- amorphous InGaZnO4 (a-InGaZnO4), In atom (with a share of the trapped electrons; neighbours O at 2.04, 2.12, 2.16, 2.29 and 2.52 Å; nearest metal In at 2.85 Å; 4.98 Å from the defect) at interstitial H (charge -1; as a hydroxyl; nearest metals Ga at 2.7 Å, In at 2.8 Å, In at 2.8 Å, Zn at 2.9 Å and In at 2.9 Å): r2SCAN (remark: a learned potential made the glass; it may ionize in a larger cell; metals trap two of the electrons, and in HSE06 such forms are almost never as stable as charge +1) s-electron gain inside the atomic sphere vs. the same atom with no defect 0.05
- amorphous 2:1:1 indium-gallium-zinc oxide, In atom (with a share of the trapped electrons; neighbours O at 2.07, 2.17 and 2.18 Å; nearest metal In at 2.97 Å; 4.15 Å from the defect) at interstitial H (charge -1; as a hydroxyl; nearest metals Zn at 2.4 Å, Zn at 2.5 Å, In at 2.6 Å, In at 2.8 Å and In at 3.0 Å): r2SCAN (remark: a learned potential made the glass; metals trap two of the electrons, and in HSE06 such forms are almost never as stable as charge +1) s-electron gain inside the atomic sphere vs. the same atom with no defect 0.16
- amorphous 1:2:1 indium-gallium-zinc oxide, Ga atom (with a share of the trapped electrons; neighbours O at 1.83, 1.90 and 1.91 Å; nearest metal In at 2.64 Å; 2.0 Å from the defect) at an O vacancy (charge 0; the missing O was bonded to 3 In and 1 Ga; nearest metals In at 1.3 Å, Ga at 2.0 Å, In at 2.4 Å, In at 2.5 Å and Zn at 3.1 Å): r2SCAN (remark: a learned potential made the glass) s-electron gain inside the atomic sphere vs. the same atom with no defect 0.07
- amorphous In-Ga-Zn oxide (In:Ga:Zn = 4:2:3), Ga atom (with a share of the trapped electrons; neighbours O at 1.82, 1.84 and 1.90 Å; nearest metal In at 2.90 Å; 1.59 Å from the defect) at an O vacancy (charge 0; the missing O was bonded to 2 In and 1 Ga; nearest metals Ga at 1.6 Å, In at 1.8 Å, In at 1.9 Å, In at 3.1 Å and Ga at 3.3 Å): r2SCAN (remark: a learned potential made the glass) s-electron gain inside the atomic sphere vs. the same atom with no defect 0.05